r2SCAN run on LaRh3Ga2 [P6/mmm] finished: rigidity modulus = 76.4 GPa, elastic modulus = 196 GPa, Poisson's ratio (μ) = 0.29, density = 9.29 g/cm³, K = 151 GPa, A^U = 0.05
r2SCAN run on η-Ti3NiAl2O finished: rigidity modulus = 130 GPa, elastic modulus = 310 GPa, Poisson's ratio (μ) = 0.20, density = 4.99 g/cm³, K = 170 GPa, A^U = 0.00
r2SCAN run on La14AlBi [P4/mmm] finished: rigidity modulus = 20.5 GPa, elastic modulus = 50.1 GPa, Poisson's ratio (μ) = 0.22, density = 6.52 g/cm³, K = 29.7 GPa, A^U = 0.75
r2SCAN run on Nb2MoSn [P42/mmc] finished: rigidity modulus = 85.2 GPa, elastic modulus = 222 GPa, Poisson's ratio (μ) = 0.31, density = 9.32 g/cm³, K = 191 GPa, A^U = 0.39
r2SCAN run on AgAu6Bi [P4/mmm] finished: rigidity modulus = 10.4 GPa, elastic modulus = 30.4 GPa, Poisson's ratio (μ) = 0.46, density = 16.4 g/cm³, K = 121 GPa, A^U = 1.2
r2SCAN run on EuPdSb [Pnma, No. 62] finished: rigidity modulus = 36.5 GPa, elastic modulus = 94.4 GPa, Poisson's ratio (μ) = 0.29, density = 8.85 g/cm³, K = 74.3 GPa, A^U = 0.16
r2SCAN run on AcZrAsO2 [Cmcm, No. 63] finished: rigidity modulus = 68.4 GPa, elastic modulus = 173 GPa, Poisson's ratio (μ) = 0.26, density = 7.70 g/cm³, K = 121 GPa, A^U = 0.25
r2SCAN run on CaSc2Zn9 [R-3m, No. 166] finished: rigidity modulus = 51.8 GPa, elastic modulus = 128 GPa, Poisson's ratio (μ) = 0.24, density = 5.94 g/cm³, K = 82.3 GPa, A^U = 0.03
r2SCAN run on ZrAuZn [P63/mmc, No. 194] finished: rigidity modulus = 50.7 GPa, elastic modulus = 135 GPa, Poisson's ratio (μ) = 0.33, density = 11.2 g/cm³, K = 130 GPa, A^U = 1.0
r2SCAN run on Ca2MnRh3 [R-3m, No. 166] finished: rigidity modulus = 45.4 GPa, elastic modulus = 120 GPa, Poisson's ratio (μ) = 0.32, density = 6.87 g/cm³, K = 109 GPa, A^U = 0.51
r2SCAN run on ZrTiSn [P-62m, No. 189] finished: rigidity modulus = 54.9 GPa, elastic modulus = 142 GPa, Poisson's ratio (μ) = 0.30, density = 6.83 g/cm³, K = 117 GPa, A^U = 0.93
r2SCAN run on VPd4Al [P4/mmm, No. 123] finished: rigidity modulus = 64.4 GPa, elastic modulus = 171 GPa, Poisson's ratio (μ) = 0.33, density = 9.62 g/cm³, K = 169 GPa, A^U = 0.76